{"compound": "cubic AsGa", "system": "Mo replacing Ga (Mo_Ga), charge -1, atom: Ga with 4 As at 2.45 to 2.46 Å, 4.0 Å from the defect", "method": "r²SCAN ΔSCF", "remark": "such values missed their lab check, which had only other elements; one k-point can split like atoms by about 0.3 eV", "Ga 2p XPS chemical shift relative to the defect-free host [eV]": -0.41, "initial-state term of ΔEB(Ga 2p) (defective minus perfect crystal) [eV]": -0.31, "screening contribution to the Ga 2p binding-energy shift with respect to the pristine crystal [eV]": -0.10}
{"compound": "zinc-blende AlP", "space_group": "F-43m", "system": "Pb on Al's site", "method": "DFT-HSE06", "remark": "a further charge may be stable; this method missed its lab check", "max. stable charge state q [e]": 1, "lower limit of the stable charge states [e]": 0.00}
{"compound": "the reactant complex of the gas-phase abstraction Ru(EtCp)2 + F → Ru(cyclo[C(CH2CH2)CHCHCHCH])(EtCp) + HF", "system": "doublet", "method": "ωB97X-D3(BJ)", "S − S(separated reactants) at 298 K and 1 bar [J/(mol K)]": -110.5, "Ru–F distance for the extra bond between the two reactants [Å]": 2.31, "order of the additional ruthenium-fluorine bond between the two reacting species from Mayer analysis": 0.43, "sum of Hirshfeld charges on the atoms of the first reactant [e]": 0.41, "net spin population on the first reactant fragment": 0.78}
{"compound": "glassy SrTiO₃", "system": "reaction Sr-O + HF → Sr-F + H-O of one molecule with one Sr-O bond, at one 2.55 Å bond picked for a low transition state, with the attacked Sr bonded to 6 O, and the leaving O to 1 Ti and 3 Sr at angles of 93°, 100° and 143° to the bond", "method": "PBE0-D3(BJ) on r²SCAN+rVV10 geometries", "remark": "a learned potential made the glass", "theoretical zone-center band gap of the bare supercell before adding the molecule [eV]": 5.50}